compound; theory; remark; result
monoclinic MnPS₃(001)/hexagonal MoTe₂(0001) interface; r2SCAN+rVV10; -; "work of separation 0.291 J/m²; shortest distance across 3.87 Å; interface dipole -0.111 eV"
cubic Xe(111)/hexagonal CdSe(0001)A interface; r2SCAN+rVV10; -; "work of separation 0.200 J/m²; shortest distance across 4.17 Å; interface dipole -0.204 eV"
hexagonal Mg(0001)/hexagonal MoN(10-11) interface, fit 2; r2SCAN+rVV10; -; "work of separation 2.38 J/m²; shortest distance across 2.08 Å; contact potential -0.00611 eV"
hexagonal Ti(0001)/tetragonal InGaSb₂(100) [zincblende (110)] interface; r2SCAN+rVV10; this method failed a lab check: work of separation; work of separation 2.47 J/m²
monoclinic ZrO₂(11-1)/orthorhombic CaBr₂(100) interface; r2SCAN+rVV10; -; "work of separation 0.595 J/m²; shortest distance across 2.25 Å; interface dipole -1.75 eV"
P-3m1 CaMg2N2(0001) on R-3c Al2O3(0001); r2SCAN+rVV10; -; "work of separation 2.14 J/m²; shortest distance across 1.84 Å; interface dipole 0.796 eV"
cubic Si(110)/cubic SiC₂N₄(110) interface; r2SCAN+rVV10; -; "work of separation 0.882 J/m²; shortest distance across 1.85 Å; interface dipole 0.613 eV"
hexagonal Zr₅Ge₃(10-10)/orthorhombic CaZrO₃(100) interface; r2SCAN+rVV10; this method failed a lab check: work of separation; work of separation 2.35 J/m²
cubic Si(110)/cubic AlP(110) interface; r2SCAN+rVV10; -; "work of separation 2.73 J/m²; shortest distance across 2.29 Å; interface dipole 0.402 eV"
cubic CaF₂(111)/cubic LiBr(100) interface; r2SCAN+rVV10; -; "work of separation 0.262 J/m²; shortest distance across 1.93 Å; interface dipole -0.870 eV"
hexagonal InN(10-10)/orthorhombic ScAlN₂(100) [wurtzite (11-20)] interface; r2SCAN+rVV10; -; "work of separation 1.70 J/m²; shortest distance across 1.90 Å; interface dipole -0.518 eV"
hexagonal MoS₂(0001)/cubic InP(111)B interface; r2SCAN+rVV10; -; "work of separation 0.351 J/m²; shortest distance across 2.62 Å; interface dipole -0.274 eV"
cubic SrSe(100)/tetragonal SrS₂(001) interface; r2SCAN+rVV10; -; "work of separation 0.446 J/m²; shortest distance across 3.14 Å; interface dipole -0.242 eV"
rhombohedral CdCl₂(0001)/rhombohedral Bi₂Te₃(0001) interface; r2SCAN+rVV10; -; "work of separation 0.180 J/m²; shortest distance across 3.67 Å; interface dipole -0.0108 eV"
cubic Cu(110)/rhombohedral ZnSnF₆(01-12) interface; r2SCAN+rVV10; this method failed a lab check: work of separation; work of separation 0.498 J/m²
Cr(110) on YF3(010) (β-YF3 structure); r2SCAN+rVV10; this method failed a lab check: a work of adhesion's change between two substrates; "work of separation 0.680 J/m²; work of adhesion (at most twice the metal's surface energy) 0.684 J/m²; contact angle 141 degrees"
cubic NaCl(110)/cubic Y₂O₃(110) interface; r2SCAN+rVV10; -; "work of separation 1.06 J/m²; shortest distance across 2.22 Å; interface dipole 1.77 eV"
tetragonal SrWO₄(112)/tetragonal CaGeN₂(110) interface, fit 2; r2SCAN+rVV10; -; "work of separation 1.20 J/m²; shortest distance across 1.88 Å; interface dipole 0.983 eV"
orthorhombic CaTiO₃(100)/monoclinic InNbO₄(110) interface; r2SCAN+rVV10; -; "work of separation 1.70 J/m²; shortest distance across 1.89 Å; interface dipole -0.484 eV"
cubic Cu(100)/cubic HfMo₂(100) interface; r2SCAN+rVV10; -; "work of separation 3.55 J/m²; shortest distance across 2.45 Å; contact potential 0.840 eV"
rhombohedral PdCoO₂(01-15)/tetragonal CuAl₂(110) interface; r2SCAN+rVV10; -; "work of separation 3.50 J/m²; shortest distance across 1.86 Å; contact potential -0.180 eV"
cubic CaF₂(111)/monoclinic Y₂Si₂O₇(110) interface; r2SCAN+rVV10; -; "work of separation 1.21 J/m²; shortest distance across 2.21 Å; interface dipole -0.496 eV"
P63/mmc Zr3Al3C5(0001) on Pm-3m BaSnO3(100); r2SCAN+rVV10; this method failed a lab check: work of separation; work of separation 3.12 J/m²
hexagonal Ti₃Se₄(11-20)/hexagonal CdSe(10-10) interface; r2SCAN+rVV10; this method failed a lab check: work of separation; work of separation 0.506 J/m²